First-principles data

We ran r²SCAN on BPt₆SbSr₂ (space group R-3m, no. 166) and found that its electrons per atom (filled shells, Pt 5d) is 9.1, its band centre from the Fermi level (filled shells, Pt 5d) is -3.35 eV, its electrons per atom (filled shells, B 2p) is 2.8, its band centre from the Fermi level (filled shells, B 2p) is -5.22 eV, its electrons per atom (filled shells, Sb 5s) is 1.5 and its band centre from the Fermi level (filled shells, Sb 5s) is -10.94 eV.
We ran r2SCAN+rVV10 on AlIn₂Se₆Y (space group C2/c, no. 15) and found that its mean Bader basin volume (Y) is 15.8 Å³, its mean Bader basin volume (In) is 19.4 Å³, its mean Bader basin volume (Al) is 6.7 Å³ and its mean Bader basin volume (Se) is 36.3 Å³.
When CrF₆Li₂ (space group P2₁/c, no. 14) is calculated with r2SCAN+U, the field gradient Vzz (Li) is 0.06 ×10²¹ V/m², the field gradient's asymmetry (Li) is 0.74, the quadrupole coupling size (Li) is 0.058 MHz, the highest NQR line (Li) is 0.031 MHz, the field gradient Vzz (Cr) is -11.4 ×10²¹ V/m² and the field gradient's asymmetry (Cr) is 0.01.
When SrLaAgTeS2 (space group Cmcm) is calculated with r2SCAN+rVV10, the band centre from the valence band top (filled shells, Te 5s) is -10.72 eV, the electrons per atom (filled shells, Te 5p) is 4.9, the band centre from the valence band top (filled shells, Te 5p) is -2.09 eV, the electrons per atom (filled shells, S 3p) is 5.0 and the band centre from the valence band top (filled shells, S 3p) is -2.49 eV.
We ran r²SCAN on C₈Sr (space group P6/mmm, no. 191) and found that its states at the Fermi level is 0.22 per eV per atom.
When Cs2AgZn(SCN)5 (space group Pmn21) is calculated with r²SCAN, the distance to the next valence band is 0.00 eV.
We ran r2SCAN+rVV10 shifted to the HSE06 gap on EuBr₂ (europium(II) bromide) (space group P-3m1, no. 164) and found that its refractive index at 589 nm (across c) is 1.88 and its refractive index at 589 nm (along c) is 1.76.
When telluronevskite (Bi₃Se₂Te) is calculated with r2SCAN+rVV10, the states at the Fermi level is 0.026 per eV per atom.